First-principles data

r²SCAN gives wolframite-type ScTaO$_4$ (-2% [100] uniaxial strain) a computed direct band gap of 4.613 eV. r²SCANh predicts that trigonal Mg$_2$Cd$_4$SeTe$_5$ (P3m1, No. 156) has a computed direct band gap of 1.603 eV. HISS gives trigonal HfRuI$_6$ (P$\bar{3}$1m, No. 162) (under biaxial strain of +1.5% in the (0001) plane, other dimensions fixed) a computed direct band gap of 3.310 eV. DD-RSH-CAM predicts that orthorhombic TeOF$_2$ (Pca2$_1$, No. 29) has a computed direct band gap of 6.408 eV.